Crystal; Symmetry; Case; Theory; Remark; Isotropic ¹¹⁵In hyperfine coupling a [MHz]; Axial ¹¹⁵In hyperfine coupling b (A∥ = a + 2b) [MHz]
bixbyite In2O3; Ia-3, cubic; (Al(In) + N(O)) complex, charge 0, spin 1/2, on the In site with 6 O at a mean 2.18 Å, about C1 symmetry, nucleus: In with 5 O at 2.14 to 2.29 Å and 1 N at 2.22 Å, 2.22 Å from the atom with the most spin; PBEsol on HSE06 geometries; the isotropic part lacks core polarization; -181; -2.50